Within hybrid DFT (HSE06), Sc2NiIn (space group P4/mmm) is found to have a bulk elastic modulus of 87 GPa.
V2W5Nb (space group No. 139) was studied in hybrid DFT (HSE06), where its bulk elastic modulus equals 281 GPa.